First-principles data

formula; case; method; remark; result
amorphous Ga-Zn oxide (Ga:Zn = 1:5); Zn atom (bonded to 4 O at 1.91 to 2.04 Å), defect-free, quenched sample 5; r2SCAN with semicore states; "such values missed their lab check; a learned potential made the glass; the sign means little, as η is near 1"; C_Q(⁶⁷Zn) 20.6 MHz
F-modified Cu(111) (6.1 F nm⁻² added to the bare surface); recoil ejection of Cu from the surface, θ = 0° kick along the outward normal to Cu, anchored by 9 Cu-Cu and 1 Cu-F bonds, 1.44 Å below the highest atom, 0.66 nm² cell, 0 K; r2SCAN molecular dynamics; "this method missed its lab check on differences between elements' cohesive energies; may be off, as the trajectory didn't conserve energy well; it probably has to squeeze past another atom; from the kinematics of one elastic head-on hit from behind, so not a sputtering threshold"; "minimum He projectile energy E_min for the threshold recoil 25.1 eV; minimum Ne projectile energy E_min for the threshold recoil 7.64 eV; minimum Ar projectile energy E_min for the threshold recoil 5.90 eV; minimum Kr projectile energy E_min for the threshold recoil 5.70 eV; minimum Xe projectile energy E_min for the threshold recoil 6.36 eV; electron energy E_e required to produce the threshold recoil in a head-on elastic collision 142 keV"
sapphire (aluminum oxide); N_O-V_O associate, N↑ − N↓ equivalent to 1 μB at q = 0 and 0 μB at q = -1; DFT (r2SCAN); such values missed their lab check; "E_rel (q = 0, from the q = -1 geometry) 1.60 eV; mean number of phonons emitted (Huang–Rhys factor) on relaxing in charge state 0 from the charge -1 geometry 27; effective phonon energy at charge 0, 0/-1 configuration coordinate 52 meV; E_rel (q = -1, from the q = 0 geometry) 1.55 eV; mean number of phonons emitted (Huang–Rhys factor) on relaxing in charge state -1 from the charge 0 geometry 26; effective phonon energy at charge -1, 0/-1 configuration coordinate 51 meV"
α-cristobalite SiO2(101) with 4.9 single silanols per nm²; "band of the symmetric N-C stretch of CH3 bonded to N (mixed with the torsion of OH bonded to Si; the lower in wavenumber of 2 such; one mode per cell) at the reacting site after the step O-SiMe3* + SiH(NMe2)3 → O-SiH(NMe2)2* + SiMe3(NMe2) (earlier: SiMe3(NMe2) binds at O-H and loses NMe2 as HNMe2), 1.6 nm² cell"; r2SCAN+rVV10; "such values missed their lab check in r2SCAN+rVV10; the product may have lower forms"; harmonic frequency 950 1/cm